DFT results

cubic In₄AsP₃ (P4̄3m, no. 215), Ru at an interstitial site, ordered phase of the alloy
functional: HSE06
r_min(Ru–P), charge state q = +2: 2.74 Å
r_min(Ru–P), charge state q = +1: 2.34 Å
r_min(Ru–P), charge state q = 0: 2.42 Å